[a learned potential, on a structure that the potential relaxed and DFT didn't] AuScW2N4 (R-3m): mean atomic volume of the structure optimised with a machine-learned potential and not with DFT = 11.10 A^3/atom, formation energy from a machine-learning potential on its own relaxed structure without DFT relaxation = -0.677 eV atom⁻¹, energy relative to competing phases from a machine-learning potential, on a geometry optimized with the potential but not with DFT = 89 meV per atom